DFT results

rev-vdW-DF2 gives a vacancy of Mo beside O on S's site in free-standing monolayer 2H-MoS2 (remark: a lower bound, as the guest's own compounds aren't counted; not checked against measurements) a neutral dopant formation energy in Mo-rich conditions with O2(g) as the O reference of 4.13 eV and a neutral dopant formation energy in S-rich conditions with O2(g) as the O reference of 2.79 eV.
HSE06 gives an adatom of Sc on free-standing monolayer 2H-WS2 (remark: not checked against measurements) an E_form of the neutral defect relative to bulk hcp Sc of 2.52 eV.
HSE06 gives Zr_W+V_Se defect complex in free-standing 2H-WSe2 single layer (remark: a lower bound, as the guest's own compounds aren't counted; not checked against measurements) a neutral defect formation energy under W-rich conditions, with μ_Zr referenced to hcp Zr of 0.74 eV and a neutral defect formation energy under Se-rich conditions, with μ_Zr referenced to hcp Zr of -0.23 eV.
HSE06 gives the Mo_Se substitution with a neighbouring V_Se on the far side of free-standing 1L 2H-MoSe2 (remark: not checked against measurements) a formation energy when neutral (from bcc Mo and solid Se) of 7.47 eV, a formation energy of the neutral defect under Mo-rich conditions of 5.16 eV and a formation energy of the neutral defect under Se-rich conditions of 9.78 eV.